| Crystal | Symmetry | Theory | Formation enthalpy [eV atom⁻¹] |
|---|---|---|---|
| AuAgCu | Imm2 | SOGGA | 0.0 |